Computed values

magnesium iodide [No. 166] was studied in r2SCAN+D4, where its bulk modulus equals 16 GPa.

Within PET-OMat-S (machine-learned potential), ZrHf₂Nb₂N₅ [No. 44] is found to have a lowest zone-center optical phonon frequency (negative if imaginary) of -157.5 cm-1.

Within DFT (PBE), MnFePtNi [No. 47] is found to have a magnetization M of 1.8 μB per atom.

Within DFT (PBEsol), ordered Ge₀.₂₅Si₀.₇₅O₂ [No. 12] ((001) biaxial strain, ε_∥ = +2.4%, ε_⊥ = 0) is found to have an average nearest-neighbor distance of 1.815 angstrom, a minimum distance from Ge to its nearest neighbors of 1.897 angstrom and a first-shell Ge bond distance (max.) of 1.933 angstrom.